Computed values

SevenNet-l3i5+D3(BJ) (machine-learned potential) run on InAl3As3Sb in Cm, no. 8 finished: enthalpy of formation = -0.3 eV per atom